DFT results

formula	space group	system	functional	remark	surface energy per unit area [J m-2]	lab value
LaIn3	Pm-3m	(111) surface, 13.9 Å film	PBE+D3(BJ)	doubtful: it includes the strain energy of another functional's geometry	1.0	-
Ag2Se	P212121	(001) surface, 15.4 Å film	r2SCAN	doubtful: it includes the strain energy of another functional's geometry	0.4	-
HfZrC₂	P4/mmm, no. 123	(110) face, 4.7 Å film	LDA (VWN)	doubtful: it includes the strain energy of another functional's geometry	2.1	-
Ti₂CrN₃	Immm, no. 71	(010) face, 6.3 Å film	PET-OMat-S (machine-learned potential)	-	0.9	-
rock-salt HfN	Fm-3m	(001) surface, 4.5 Å film	LDA	doubtful: it includes the strain energy of another functional's geometry	2.0	-
body-centered cubic gold	-	(111) face, 8.4 Å film	WC	doubtful: it includes the strain energy of another functional's geometry	1.2	Au (Fm-3m): mean surface energy = 1.4 J/m² (solid-vapor)
CoWP	Pnma, no. 62	(010) face, 3.8 Å film	MACE-MPA-0 (machine-learned potential)	-	2.2	-
InAlSb₂	R3m, no. 160	(112̄0) face, 9.1 Å film	PET-OMAD-S+D3(BJ) (machine-learned potential)	-	0.7	-
CaF2-type cobalt disilicide	-	(111) face, 18.6 Å film	r2SCAN	doubtful: it includes the strain energy of another functional's geometry	1.7	-
AgCoNiAl₃	P3m1, no. 156	(112̄0) face, 6.3 Å film	PET-OMat-S (machine-learned potential)	-	1.2	-
rubidium carbonate	P6₃/mcm, no. 193	(101̄1) face, 4.1 Å film	PBE	-	0.1	-
rock-salt BaO	Fm-3m	(110) surface, 9.9 Å film	PBEsol	doubtful: it includes the strain energy of another functional's geometry	0.9	-
Ag₂CuSn	P2₁/m, no. 11	(010) face, 6.8 Å film	PBE	doubtful: it includes the strain energy of another functional's geometry	0.7	-
Ti2NbN3	P-3m1	(10-10) surface, 10.4 Å film	MACE-MPA-0 (machine-learned potential)	-	2.4	-
HfTiN₂	P6̄m2, no. 187	(112̄0) face, 4.6 Å film	PBE	-	2.5	-
TaMoO₄	P2₁/c, no. 14	(001) face, 7.4 Å film	PBEsol	doubtful: it includes the strain energy of another functional's geometry	1.5	-
AuInSn₂	P4/mmm, no. 123	(110) face, 4.8 Å film	PET-OMat-S (machine-learned potential)	-	0.4	-
Na₄ZrCO₆	C2, no. 5	(100) face, 14.0 Å film	LDA	doubtful: it includes the strain energy of another functional's geometry	0.5	-
TiCoBi	F4̄3m, no. 216	(110) face, 6.3 Å film	LDA	doubtful: it includes the strain energy of another functional's geometry	1.8	-
Ta₂AsP	Imm2, no. 44	(010) face, 8.4 Å film	PET-OMat-S (machine-learned potential)	-	2.5	-
B20 cobalt monosilicide	P2₁3, no. 198	(001) face, 11.1 Å film	CHGNet 0.3.0 (machine-learned potential)	-	0.9	-
AuCuSn₂	P3̄m1, no. 164	(112̄0) face, 6.5 Å film	MACE-MPA-0 (machine-learned potential)	-	0.6	-
MgCdSe₂	P3m1, no. 156	(112̄0) face, 6.5 Å film	PBE	-	0.3	-
alpha-CsCl	Pm-3m	(110) surface, 17.3 Å film	WC	doubtful: it includes the strain energy of another functional's geometry	0.2	-
Ga₃NAs₂	P3m1, no. 156	(112̄0) face, 3.7 Å film	PBE	doubtful: it includes the strain energy of another functional's geometry	0.2	-
full-Heusler LiIrGa₂	-	(110) face, 4.3 Å film	PBEsol	-	1.1	-
Ni₂GeSi	Pmm2, no. 25	(110) face, 6.9 Å film	PBEsol	doubtful: it includes the strain energy of another functional's geometry	1.2	-
HgZnSSe	P3m1, no. 156	(112̄0) face, 6.1 Å film	r2SCAN	-	0.3	-
GeSiCSn	P3m1, no. 156	(112̄0) face, 7.4 Å film	PBEsol+D3	doubtful: it includes the strain energy of another functional's geometry	1.1	-
GeSnO₄	P2₁/c, no. 14	(001) face, 5.1 Å film	r2SCAN+D3(BJ)-ATM	doubtful: it includes the strain energy of another functional's geometry	1.6	-
SrCaPBr	P4/mmm, no. 123	(110) face, 12.3 Å film	PBEsol	-	0.3	-
magnesium germanium phosphide	I4̄2d, no. 122	(110) face, 8.2 Å film	r2SCAN	-	0.8	-